Simulation summary

Task: estimate the HSE06 hybrid DFT result for the (100) surface of CaCrP2O7 (P-1) (ending in O over O, from the bulk band edges).
Answer: electron affinity 2.54 eV

Task: estimate the r2SCAN meta-GGA result for the (010) facet of InPO4·2H2O (P2_1/c) (H (out of OH2) termination above a half layer of O, OH (out of OH2) and PO, from the bulk band edges).
Answer: electron affinity 3.00 eV

Q: What does r²SCAN+rVV10 give for the (110) facet of MgSnAsP (Cc) (a half layer of As termination above Mg, from the bulk band edges)?
A: The electron affinity is 3.59 eV.

Task: estimate the r2SCAN meta-GGA result for the (20-1) facet of CoV2Se4 (C2/m) (Se termination above VSe, from the bulk band edges).
Answer: electron affinity 5.03 eV